Calculated properties

aqueous [Hg(NH3)(H2O)5]²⁺, distorted octahedral, singlet
functional: B3LYP-D4/C-PCM with no outer waters
bond distance between Hg and the ammonia nitrogen: 2.180 Å
min. Hg–water bond length: 2.286 Å
largest Hg–O_w bond distance: 2.575 Å

α-quartz SiO2, (N_O–N_O) defect complex, charge +1, spin 1/2, about C1 symmetry
functional: PBEsol on HSE06 geometries
net spin magnetization summed over all N sites: 0.86 electrons
net spin magnetization summed over all O sites: 0.10 electrons
net spin magnetization summed over all Si sites: 0.03 electrons

a-HfO2, one Kr atom, at one cell's lowest site, centred 0.72 Å from the nearest atom of the undisturbed glass, closest contact Kr to O 2.62 Å, at rest
functional: r2SCAN+rVV10
remark: a learned potential made the glass; bonds of the glass change
Bader charge on Kr: 0.01 e
maximum atomic displacement of the glass: 2.53 Å
glass strain energy: 1.39 eV
residual deformation energy of the host after guest removal: 0.97 eV

Mo_6 cluster on clean Si-Co-Si-trilayer-terminated CoSi2(111), lowest form found, unreacted with the surface
functional: RPBE
remark: the same calculation in r2SCAN+rVV10 missed its lab check; a larger cell may hold a lower, longer shape
−E_form per atom of the adsorbed cluster, relative to isolated adatoms (positive = stable): -0.68 eV
energy per atom relative to the bulk metal: 0.84 eV
average binding energy per atom of the supported cluster, free-atom reference (positive = bound): 4.81 eV
fragmentation energy, N → 4 + 2 atoms, both fragments adsorbed: 0.16 eV

clean TiN(100), reaction Hf(NO3)4 → HfN3O9* + NO3* (in which further bonds part too), 1.16 nm² cell, gas at 10 Pa
functional: transition-state theory on optB88-vdW//r2SCAN+rVV10
remark: r2SCAN+rVV10 missed its lab check on sticking probabilities; a lower, reacted state exists; an upper limit; no saddle was found; other bonds change too; the adsorbed molecule has a nearly broken bond
log10 of the net turnover frequency in s⁻¹ at 150 °C, neglecting competing reactions: 4.1
log10 of the net turnover frequency in s⁻¹ at 250 °C, neglecting competing reactions: 4.0
log10 of the net turnover frequency in s⁻¹ at 350 °C, neglecting competing reactions: 4.0
log10 of the net turnover frequency in s⁻¹ at 450 °C, neglecting competing reactions: 4.0

4H-SiC (#186), (Va_Si–H_i) defect complex, 4H polytype, charge 0, spin 3/2, on the hexagonal site of Si, about C3v symmetry, nucleus: C with 1 H at 1.11 Å and 3 Si at 1.87 Å, 3.34 Å from the atom with the most spin
functional: r2SCAN on HSE06 geometries
remark: a state with opposed spins is lower; not HSE06's ground state; in a test radical the isotropic part was over 25% off the all-electron value
¹³C Fermi contact term a: 7.51 MHz
¹³C anisotropic hyperfine parameter b (A∥ = a + 2b): 1.81 MHz

amorphous ternary oxide containing indium and zinc in a mole ratio of 1 to 1, O atom (bonded to 1 In and 3 Zn at 1.93 to 2.22 Å), defect-free, quenched sample 3
functional: HSE06 on r2SCAN geometries
remark: such values missed their lab check; a learned potential made the glass
¹⁷O quadrupolar coupling constant C_Q: -1.61 MHz

h-BN, (Va_N–H_i) defect complex, at the measured lattice, charge +1, spin 1/2, about Cs symmetry, nucleus: N with 3 B at 1.42 to 1.45 Å, 3.04 Å from the atom with the most spin, mean of 2 alike
functional: DFT-HSE06
remark: this charge is never the stable one
smallest-magnitude principal value of the ¹⁴N hyperfine tensor: 1.48 MHz
¹⁴N principal hyperfine coupling constant (middle by magnitude): 1.70 MHz
A(¹⁴N) principal value (largest in magnitude): 4.49 MHz
core-polarization correction to the ¹⁴N Fermi-contact hyperfine coupling: -0.79 MHz

non-crystalline In–Ga–Zn oxide with [In]:[Ga]:[Zn] = 2:1:2, Zn atom (neighbours O at 1.94, 1.94, 1.99 and 2.27 Å; H at 1.70 Å; nearest metal In at 3.02 Å; 1.7 Å from the defect) at interstitial H (charge 0; as H on metal; nearest metals Zn at 1.7 Å, Zn at 2.8 Å, Ga at 2.9 Å, In at 3.2 Å and In at 3.3 Å)
functional: DFT-r2SCAN
remark: a learned potential made the glass; the structure isn't a minimum in HSE06; the isotropic part lacks core polarization; this form is never the stable one in HSE06
a_iso(⁶⁷Zn): -7.7 MHz
principal ⁶⁷Zn hyperfine coupling constant of smallest magnitude: -14.3 MHz
intermediate-magnitude principal component of the zinc-67 hyperfine interaction: 16.3 MHz
principal value of A(⁶⁷Zn) with the largest magnitude: -25.0 MHz

a-InGaZnO4 cooled at a rate of 3 × 10¹² K/s, O atom (bonded to 2 In, 1 Ga and 1 Zn at 1.85 to 2.46 Å), defect-free, quenched sample 8
functional: r2SCAN with semicore states
remark: such values missed their lab check; a learned potential made the glass
¹⁷O quadrupolar coupling constant C_Q: 4.48 MHz

non-crystalline In–Ga–Zn oxide with [In]:[Ga]:[Zn] = 1:3:2, In atom (neighbours O at 2.13, 2.17, 2.28, 2.29 and 2.30 Å; nearest metal Ga at 3.08 Å; 1.85 Å from the defect) with the most spin in its sphere at an O vacancy (charge +1; the missing O was bonded to 2 In and 2 Zn; nearest metals In at 1.9 Å, In at 2.3 Å, Zn at 2.3 Å, Zn at 2.4 Å and Zn at 3.4 Å)
functional: LAK on r2SCAN geometries
remark: not checked against measurements; a learned potential made the glass; the isotropic part lacks core polarization; this form is never the stable one in HSE06
isotropic hyperfine interaction with the indium-115 nucleus: 3663 MHz
principal ¹¹⁵In hyperfine coupling constant of least magnitude: 3598 MHz
principal hyperfine parameter A_ii of ¹¹⁵In (second largest in magnitude): 3600 MHz
largest-magnitude principal value of the ¹¹⁵In hyperfine tensor: 3792 MHz

rock salt ZnO with Mg on 33.3% of the cation sites, stress-free, one quasi-random Zn32Mg16O48 cell
functional: DFT (LDA)
remark: not checked against measurements
a lattice parameter: 4.196 Å

β-Si3N4, Pt_i, net spin 0 μB at charge +2 and 1 μB at charge +1
functional: DD-r2SCAN
remark: the spin is unsure; a lower electronic state was found; such values missed their lab check
FWHM at 0 K of the luminescence from electron capture by a centre of charge +2: 0.66 eV

gas-phase reaction Zr(MeCp)2Me(OMe) + H2O → Zr(MeCp)2Me(OH) + MeOH
functional: transition-state theory on PBE0-D3(BJ)
remark: not checked against measurements; the saddle lies below the separated products; the barrier from the reactants' complex may be much higher
log10 k_eff (s⁻¹) per molecule at 100 Pa co-reactant pressure and 200 °C: -0.1
log10 k_eff (s⁻¹) per molecule at 100 Pa co-reactant pressure and 300 °C: 0.2
log10 k_eff (s⁻¹) per molecule at 100 Pa co-reactant pressure and 400 °C: 0.4

polar orthorhombic (Pca21) Hf0.5Zr0.5O2 with Co on 3.12% of the cation sites and compensating vacancies on 1.56% of the O sites, stress-free, one quasi-random Zr16Hf15CoO63 cell, single domain, axis 1 the long one and 3 along the polarization as counted from fluorite
functional: DFT-HSE06
remark: not checked against measurements
second-order elastic constant C44: 87 GPa
second-order elastic constant C55: 78 GPa
second-order elastic constant C66: 117 GPa

gas-phase dissociative ionization e⁻ + SiCl(NHMe) → Si(NHMe)⁺ + Cl + 2 e⁻
functional: PBE0-D3(BJ)//ωB97X-D3(BJ)
remark: not checked against measurements
thermochemical threshold at 0 K: 11.22 eV

bare α-Al2O3(0001), etch step *OH + *OH → *O + H2O(g) (H2O forming from OH and a neighbouring OH; once the site has reacted with 2 HBr), 1.37 nm² cell
functional: r2SCAN+rVV10
remark: the initial surface may have a lower form
theoretical E_gap (thin slab, incl. surface states, before reaction): 4.90 eV

TiSi2 (titanium silicide) (#70), C54 structure, axes b < a < c, in shear on (011) along [01-1], other stresses relaxed
functional: DFT-r2SCAN
volumetric strain at a shear strain of 1.4%: 0.1 %
volumetric strain at a shear strain of 3.5%: 0.4 %
volumetric strain at a shear strain of 7%: 0.9 %
volumetric strain at a shear strain of 10.5%: 1.7 %
volumetric strain at a shear strain of 14%: 2.7 %
volumetric strain at a shear strain of 17.5%: 3.9 %

Si (#194), Bi substituting for Si at the I3-type (T2) stacking fault on the (0001) plane, charge +1
functional: PBEsol on rescaled r2SCAN geometries (VASP)
remark: not checked against measurements
ΔE_seg (site adjacent to the fault plane, nearest position, negative = segregation favored): -0.015 eV

alpha-Ge, Ta_Ge, charge -1, 2 unpaired electrons, no free-carrier scattering
functional: PBEsol (partly with r2SCAN force constants) + T-matrix and Boltzmann transport
remark: the same calculation in r2SCAN missed its lab check on dopants that give free carriers; leaves out scattering by the defect's spin or reorientation; from a small supercell, whose images affect the defect strongly; the host's gap nearly or wholly closes in this functional; sensitive to a small gap between the defect's levels
n_defect for a 10% reduction in κ_L at 300 K: 5.3e+18 cm⁻³
n_defect for a 50% reduction in κ_L at 300 K: 1.2e+20 cm⁻³

non-crystalline In–Ga–Zn oxide with [In]:[Ga]:[Zn] = 3:1:1, In atom (bonded to 5 O; 3.74 Å from the defect) at an O vacancy holding one H (charge -1; as H on metal; the missing O was bonded to 2 In and 2 Zn; nearest metals Ga at 1.6 Å, In at 1.6 Å, Zn at 2.1 Å, Ga at 3.2 Å and Zn at 3.4 Å)
functional: LAK on r2SCAN geometries
remark: such values missed their lab check, which had only other elements; a learned potential made the glass; it may ionize in a larger cell; metals trap two of the electrons, and in HSE06 such forms are almost never as stable as charge +1
C_Q(¹¹⁵In): 312 MHz

HF on the pristine bixbyite In2O3 (111) surface, coverage 0.56 per nm², intact
functional: rev-vdW-DF2//r2SCAN+rVV10
remark: not checked against measurements; at best metastable, as a reacted form is lower in r2SCAN+rVV10
E_slab+ads − E_slab − E_ads,free: -0.22 eV

polar orthorhombic (Pca21) Hf0.5Zr0.5O2, (111) film at +3% biaxial strain, one quasi-random Hf16Zr16O64 cell, uniform polarization reversal with the polar and spacer layers swapping roles
functional: DFT (LDA)
remark: the same calculation in r2SCAN+rVV10 missed its lab check; another path to the same state is lower; real films switch at far lower fields
E_c,int from the path's maximum slope, forward direction: 17.4 MV/cm
E_c,int from the path's maximum slope, backward direction: 17.2 MV/cm

polar Pca2₁ ZrO2 containing Ni on 9.38% of cation sites together with compensating O-site vacancies on 4.69% of O sites, stress-free, one quasi-random Zr29Ni3O61 cell
functional: DFT-HSE06
remark: not checked against measurements
a lattice parameter: 5.220 Å
cell parameter b: 5.070 Å
cell parameter c: 5.085 Å